{"compound": "Fe2CoMn", "space_group": "P4/mmm", "method": "PBE", "total magnetic moment per atom [μ_B/atom]": 1.93}